Simulation summary

Formula & Space group & Theory & Volume per atom [Å³ per atom] \\
\hline
TiMoAl2 & P4/mmm & r²SCAN & 15.4 \\